Calculated properties

We ran LDA on polar orthorhombic (Pca21) ZrO2 with Nd on 6.25% of the cation sites and compensating vacancies on 1.56% of the O sites ((111) film at +2% biaxial strain, one quasi-random Zr30Nd2O63 cell, single domain, axis 1 the long one and 3 along the polarization as counted from fluorite) (remark: not checked against measurements) and found that its e33 is -1.73 C m⁻², its e31 is -1.60 C m⁻², its e32 is -1.98 C m⁻², its e15 is -0.22 C m⁻² and its e24 is 0.81 C m⁻².
We ran HSE06 on layered La-doped Pca2₁ HfO2, La on 12.5% of cation sites filling adjacent cation planes ⊥ b in turn, with compensating vacancies on 3.12% of O sites (mechanically free, Hf28La4O62 cell, monodomain, long axis as 1, polarization as 3, sign of P taken from the fluorite reference) (remark: not checked against measurements) and found that its e33 is -1.43 C m⁻², its e31 is -1.71 C m⁻², its e32 is -1.49 C m⁻², its e15 is -0.39 C m⁻² and its e24 is 0.31 C m⁻².
We ran r2SCAN+rVV10 on Hf0.5Zr0.5O2:(Zn,W) in the polar Pca2₁ phase, on 6.25% and 6.25% of cation sites respectively (fully relaxed, one Hf14Zr14Zn2W2O64 special quasirandom structure (SQS), single-domain, x_1 along the long axis and x_3 along P, with P referenced to fluorite) (remark: not checked against measurements) and found that its e33 is -1.59 C m⁻², its e31 is -2.20 C m⁻², its e32 is -1.70 C m⁻², its e15 is -0.31 C m⁻² and its e24 is 0.68 C m⁻².
When wurtzite GaN with 8.33% Ca and 8.33% Si on the cation sublattice ((0001)-oriented film at 0% biaxial strain, single Ga40Ca4Si4N48 special quasirandom structure, monodomain) is calculated with LDA (remark: not checked against measurements), the e33 is 0.84 C m⁻², the e31 is -0.43 C m⁻², the e15 is -0.36 C m⁻² and the effective piezoelectric stress coefficient e31,f of a clamped film is -0.69 C m⁻².
When polar orthorhombic (Pca21) HfO2 with N on 1.56% of the anion sites and H on 1.56% of the anion sites (mechanically free, Hf32O62NH cell, monodomain, long axis as 1, polarization as 3, sign of P taken from the fluorite reference) is calculated with r2SCAN+rVV10 (remark: not checked against measurements), the e33 is -1.21 C m⁻², the e31 is -1.49 C m⁻², the e32 is -1.42 C m⁻², the e15 is -0.22 C m⁻² and the e24 is 0.60 C m⁻².
When HfO2:(Y,Mo) in the polar Pca2₁ phase, on 12.5% and 6.25% of cation sites respectively (fully relaxed, one Hf26Y4Mo2O64 special quasirandom structure (SQS), single-domain, x_1 along the long axis and x_3 along P, with P referenced to fluorite) is calculated with LDA (remark: not checked against measurements), the e33 is -1.71 C m⁻², the e31 is -1.67 C m⁻², the e32 is -1.54 C m⁻², the e15 is -0.22 C m⁻² and the e24 is 0.73 C m⁻².
When Hf0.5Zr0.5O2:(Ba,Ta) in the polar Pca2₁ phase, on 3.12% and 6.25% of cation sites respectively (fully relaxed, one Zr15Hf14Ta2BaO64 special quasirandom structure (SQS), single-domain, x_1 along the long axis and x_3 along P, with P referenced to fluorite) is calculated with LDA (remark: not checked against measurements), the e33 is -1.70 C m⁻², the e31 is -1.44 C m⁻², the e32 is -1.58 C m⁻², the e15 is -0.14 C m⁻² and the e24 is 0.83 C m⁻².
When wurtzite GaN with 8.33% Sr and 8.33% Sn on the cation sublattice (unstressed single-domain crystal, disorder represented by a single Ga40Sr4Sn4N48 quasirandom cell) is calculated with r²SCAN (remark: not checked against measurements), the e33 is 0.72 C m⁻², the e31 is -0.38 C m⁻², the e15 is -0.33 C m⁻² and the effective piezoelectric stress coefficient e31,f of a clamped film is -0.61 C m⁻².
We ran r2SCAN+rVV10 on Pca2_1 Hf0.5Zr0.5O2:(Al,Ti) with 6.25% Al and 3.12% Ti on the cation sublattice and 1.56% charge-compensating V_O on the O sublattice (fully relaxed, one Zr15Hf14Al2TiO63 special quasirandom structure (SQS), single-domain, x_1 along the long axis and x_3 along P, with P referenced to fluorite) (remark: not checked against measurements) and found that its e33 is -1.68 C m⁻², its e31 is -2.22 C m⁻², its e32 is -1.76 C m⁻², its e15 is -0.35 C m⁻² and its e24 is 0.86 C m⁻².
We ran LDA on polar orthorhombic (Pca21) HfO2 with Si on 6.25% of the cation sites and Ti on 6.25% of the cation sites (stress-free, one quasi-random Hf28Si2Ti2O64 cell, single domain, axis 1 the long one and 3 along the polarization as counted from fluorite) (remark: not checked against measurements; the polar phase is strongly distorted) and found that its e33 is -2.26 C m⁻², its e31 is -1.99 C m⁻², its e32 is -1.07 C m⁻², its e15 is -0.31 C m⁻² and its e24 is 1.09 C m⁻².
When Ba-doped polar orthorhombic Hf0.5Zr0.5O2 (Pca2₁) with Ba on 6.25% of cation sites and charge-compensating vacancies on 3.12% of O sites (film orientation (001), biaxial strain 0%, alloy model: one Hf15Zr15Ba2O62 SQS, domain state: single, tensor axes: 1 = long axis, 3 = P direction from the fluorite reference) is calculated with r²SCAN (remark: not checked against measurements), the e33 is -1.40 C m⁻², the e31 is -1.80 C m⁻², the e32 is -2.01 C m⁻², the e15 is -0.40 C m⁻² and the e24 is 0.48 C m⁻².
We ran r2SCAN+rVV10 on wurtzite GaN with Mg on 12.5% of the cation sites and W on 4.17% of the cation sites (stress-free, one quasi-random Ga40Mg6W2N48 cell, single domain) (remark: not checked against measurements) and found that its e33 is 0.97 C m⁻², its e31 is -0.42 C m⁻², its e15 is -0.27 C m⁻² and its effective piezoelectric stress coefficient e31,f of a clamped film is -0.71 C m⁻².
When Pr-doped polar orthorhombic Hf0.5Zr0.5O2 (Pca2₁) with Pr on 6.25% of cation sites and charge-compensating vacancies on 1.56% of O sites (fully relaxed, one Hf15Zr15Pr2O63 special quasirandom structure (SQS), single-domain, x_1 along the long axis and x_3 along P, with P referenced to fluorite) is calculated with LDA (remark: not checked against measurements), the e33 is -1.72 C m⁻², the e31 is -1.13 C m⁻², the e32 is -1.60 C m⁻², the e15 is -0.16 C m⁻² and the e24 is 0.71 C m⁻².
When HfO2:(Ca,Ta) in the polar Pca2₁ phase, on 6.25% and 12.5% of cation sites respectively (fully relaxed, one Hf26Ta4Ca2O64 special quasirandom structure (SQS), single-domain, x_1 along the long axis and x_3 along P, with P referenced to fluorite) is calculated with HSE06 (remark: not checked against measurements), the e33 is -1.27 C m⁻², the e31 is -2.17 C m⁻², the e32 is -1.46 C m⁻², the e15 is -0.25 C m⁻² and the e24 is 0.78 C m⁻².
When wurtzite ZnS with Mg on 16.7% of the cation sites (stress-free, one quasi-random Zn40Mg8S48 cell, single domain) is calculated with r²SCAN (remark: not checked against measurements), the e33 is 0.25 C m⁻², the e31 is -0.17 C m⁻², the e15 is -0.13 C m⁻² and the effective piezoelectric stress coefficient e31,f of a clamped film is -0.25 C m⁻².
When wurtzite AlN with 25% Sr and 25% Ge on the cation sublattice (unstressed single-domain crystal, disorder represented by a single Al24Sr12Ge12N48 quasirandom cell) is calculated with HSE06 (remark: not checked against measurements), the e33 is 0.65 C m⁻², the e31 is -0.35 C m⁻², the e15 is -0.23 C m⁻² and the effective piezoelectric stress coefficient e31,f of a clamped film is -0.57 C m⁻².
When Pca21 Al:ZrO2 (12.5% Al on the cation sublattice, 3.12% compensating V_O on the O sublattice, dopants filling adjacent (001) cation planes in sequence) (mechanically free, Zr28Al4O62 cell, monodomain, long axis as 1, polarization as 3, sign of P taken from the fluorite reference) is calculated with PBEsol (remark: not checked against measurements), the e33 is -1.15 C m⁻², the e31 is -1.48 C m⁻², the e32 is -1.51 C m⁻², the e15 is -0.20 C m⁻² and the e24 is 0.98 C m⁻².
We ran LDA on wurtzite AlN with 8.33% In and 8.33% Gd on the cation sublattice (unstressed single-domain crystal, disorder represented by a single Al40In4Gd4N48 quasirandom cell) (remark: not checked against measurements) and found that its e33 is 1.60 C m⁻², its e31 is -0.65 C m⁻², its e15 is -0.41 C m⁻² and its effective piezoelectric stress coefficient e31,f of a clamped film is -1.23 C m⁻².
We ran r²SCAN on Sr-doped polar orthorhombic (Pca2_1) Hf0.5Zr0.5O2 with Sr on 3.12% of cation sites, compensating vacancies on 1.56% and uncompensated vacancies on 3.12% of the O sites (fully relaxed, one Zr16Hf15SrO61 special quasirandom structure (SQS), single-domain, x_1 along the long axis and x_3 along P, with P referenced to fluorite) (remark: not checked against measurements) and found that its e33 is -1.12 C m⁻², its e31 is -1.15 C m⁻², its e32 is -1.30 C m⁻², its e15 is 0.01 C m⁻² and its e24 is 0.75 C m⁻².
We ran r²SCAN on wurtzite GaN with 8.33% Ca and 8.33% Ti on the cation sublattice ((0001)-oriented film at 0% biaxial strain, single Ga40Ca4Ti4N48 special quasirandom structure, monodomain) (remark: not checked against measurements) and found that its e33 is 1.09 C m⁻², its e31 is -0.31 C m⁻², its e15 is -0.27 C m⁻² and its effective piezoelectric stress coefficient e31,f of a clamped film is -0.68 C m⁻².
We ran HSE06 on wurtzite AlN with 12.5% Sr and 12.5% Hf on the cation sublattice (unstressed single-domain crystal, disorder represented by a single Al36Sr6Hf6N48 quasirandom cell) (remark: not checked against measurements) and found that its e33 is 1.34 C m⁻², its e31 is -0.58 C m⁻², its e15 is -0.32 C m⁻² and its effective piezoelectric stress coefficient e31,f of a clamped film is -1.14 C m⁻².
When wurtzite ZnO alloyed with Cd at 8.33% of the cation sites ((0001)-oriented film at 0% biaxial strain, single Zn44Cd4O48 special quasirandom structure, monodomain) is calculated with PBEsol (remark: not checked against measurements; the gap is narrow, which makes responses unsure), the e33 is 1.28 C m⁻², the e31 is -0.65 C m⁻², the e15 is -0.50 C m⁻² and the effective piezoelectric stress coefficient e31,f of a clamped film is -1.33 C m⁻².
We ran r2SCAN+rVV10 on hexagonal wurtzite ZnO having Li on 4.17% of its cation sites and compensating vacancies on 2.08% of its O sites (unstressed single-domain crystal, disorder represented by a single Zn46Li2O47 quasirandom cell) (remark: not checked against measurements) and found that its e33 is 1.28 C m⁻², its e31 is -0.66 C m⁻², its e15 is -0.50 C m⁻² and its effective piezoelectric stress coefficient e31,f of a clamped film is -1.35 C m⁻².
When wurtzite ZnO with Ce on 2.08% of the cation sites and compensating vacancies on 2.08% of the cation sites (stress-free, one quasi-random Zn46CeO48 cell, single domain) is calculated with HSE06 (remark: not checked against measurements), the e33 is 1.17 C m⁻², the e31 is -0.45 C m⁻², the e15 is -0.38 C m⁻² and the effective piezoelectric stress coefficient e31,f of a clamped film is -0.98 C m⁻².